Q: What does PET-OMat-S (machine-learned potential) give for orthorhombic Ni4SbPAs2 (Pmm2, orthorhombic) (2/2 superlattice)?
A: The ΔHf is -0.3 eV atom⁻¹.

Q: What does LAK give for monoclinic Hf3ZrC2N2 (Pm, monoclinic)?
A: The N(E) within ~0.4 eV of EF is 0.217 states/eV per atom.

Q: What does PW91 give for a sheet of Sc2SeTe2?
A: The calculated VBM–CBM gap is 0.6 eV.

Q: What does DFT-LDA give for a sheet of zirconium disulphide (bilayer, one layer rotated by 180°, S directly above S)?
A: The ionization potential (IP) is 6.5 eV.

Q: What does rev-vdW-DF2 give for a sheet of WSeTe (two layers, turned 180°, Te over W)?
A: The calculated VBM–CBM gap is 0.8 eV.

Q: What does PET-OMAD-S+D3(BJ) (machine-learned potential) give for a sheet of calcium dichloride (untwisted bilayer, Cl over a subsurface Cl site of the other layer)?
A: The bilayer binding energy is 0.251 J m-2.

Q: What does DFT-LDA give for a sheet of NiClBr (remark: doubtful)?
A: The ionization potential (IP) is 5.7 eV.

Q: What does GGA-PBE give for tetragonal CsKSn2I6 (P4/mmm, tetragonal) (2/2 superlattice)?
A: The volume is 50 A^3/atom.